First-principles data

formula  method  remark  Allen–Feldman thermal conductivity κ_AF at 300 K [W/mK]  thermal diffusivity coefficient at 300 K [mm²/s]
melt-quenched amorphous As0.41S0.37Ge0.22  r2SCAN+rVV10  a learned potential made the glass; this method failed its lab check; its conductivities tend to be low  0.185  0.125
melt-quenched amorphous Nb0.38Ti0.28W0.18Zr0.16O2.37  r2SCAN+rVV10  a learned potential made the glass; this method failed its lab check; its conductivities tend to be low  0.742  0.345
melt-quenched amorphous Hf0.6Al0.16Zr0.16Ba0.08O1.84  r2SCAN+rVV10  a learned potential made the glass; this method failed its lab check; its conductivities tend to be low  0.773  0.322
amorphous Si21Sb15Te64  r2SCAN+rVV10  a learned potential made the glass; this method failed its lab check; its conductivities tend to be low  0.119  0.109
melt-quenched amorphous Al0.51La0.33Ta0.16O1.66  r2SCAN+rVV10  a learned potential made the glass; this method failed its lab check; its conductivities tend to be low  0.789  0.353
melt-quenched amorphous S0.56Si0.24Ag0.2  r2SCAN+rVV10  a learned potential made the glass; this method failed its lab check; its conductivities tend to be low  0.268  0.167
melt-quenched amorphous Ti0.61Ta0.33Nb0.06O2.19  r2SCAN+rVV10  a learned potential made the glass; this method failed its lab check; its conductivities tend to be low  0.918  0.376
amorphous (La<sub>2</sub>O<sub>3</sub>)<sub>0.538</sub>(HfO<sub>2</sub>)<sub>0.462</sub>  r2SCAN+rVV10  a learned potential made the glass; this method failed its lab check; its conductivities tend to be low  0.750  0.341
melt-quenched amorphous zirconium barium oxynitride (Zr0.53Ba0.47O0.931N0.399)  r2SCAN+rVV10  a learned potential made the glass; this method failed its lab check; its conductivities tend to be low  0.590  0.310
amorphous In12Te71S11Se6  r2SCAN+rVV10  a learned potential made the glass; the alloy has partly unmixed; this method failed its lab check; its conductivities tend to be low  0.145  0.121
melt-quenched amorphous C-B-Si-N (9 at.% B, 8 at.% Si and 5 at.% N, balance C, ρ = 3.133 g/cm³)  r2SCAN+rVV10  a learned potential made the glass; the glass is under strong stress; this method failed its lab check; its conductivities tend to be low  1.83  0.839
melt-quenched amorphous Ge0.48Se0.32S0.2  r2SCAN+rVV10  a learned potential made the glass; this method failed its lab check; its conductivities tend to be low  0.208  0.137
amorphous Hf35Ti34Sc31 oxide  r2SCAN+rVV10  a learned potential made the glass; this method failed its lab check; its conductivities tend to be low  0.999  0.382
amorphous Si52Mg37Al11 oxide  r2SCAN+rVV10  a learned potential made the glass; this method failed its lab check; its conductivities tend to be low  1.06  0.495
melt-quenched amorphous Se0.59Si0.41  r2SCAN+rVV10  a learned potential made the glass; this method failed its lab check; its conductivities tend to be low  0.182  0.148
amorphous C57B35Si8 at 2.946 g/cm³  r2SCAN+rVV10  a learned potential made the glass; the glass is under strong stress; this method failed its lab check; its conductivities tend to be low  1.75  0.724
melt-quenched amorphous Se0.5S0.28Ge0.17Ag0.05  r2SCAN+rVV10  a learned potential made the glass; this method failed its lab check; its conductivities tend to be low  0.144  0.105
melt-quenched amorphous silicon aluminum strontium oxynitride (Si0.58Al0.33Sr0.09O0.698N0.698)  r2SCAN+rVV10  a learned potential made the glass; this method failed its lab check; its conductivities tend to be low  1.09  0.524
amorphous Ta31Ti31Si17Te21 oxide  r2SCAN+rVV10  a learned potential made the glass; this method failed its lab check; its conductivities tend to be low  0.664  0.311
melt-quenched amorphous Nb0.63Ti0.37O2.31  r2SCAN+rVV10  a learned potential made the glass; this method failed its lab check; its conductivities tend to be low  0.913  0.396
amorphous As50Te50  r2SCAN+rVV10  a learned potential made the glass; this method failed its lab check; its conductivities tend to be low  0.135  0.106
melt-quenched amorphous Se0.41Ge0.23Sb0.18Te0.18  r2SCAN+rVV10  a learned potential made the glass; this method failed its lab check; its conductivities tend to be low  0.155  0.120
melt-quenched amorphous Hf0.83Ti0.09Ta0.08O2.04  r2SCAN+rVV10  a learned potential made the glass; this method failed its lab check; its conductivities tend to be low  0.843  0.331
melt-quenched amorphous zinc tin oxide (Sn/(Zn+Sn) = 0.21)  r2SCAN+rVV10  a learned potential made the glass; this method failed its lab check; its conductivities tend to be low  0.778  0.291